Simulation summary

Ti solute at the Σ5(001) twist GB in bcc Mo, 1.01 solute atoms per nm² by RPBE (remark: the same calculation in r2SCAN missed its lab check; the solute's site lies off the boundary plane) => ΔE_seg of the lowest-energy segregation site vs. the most stable bulk Mo site (negative = favourable) 0.12 eV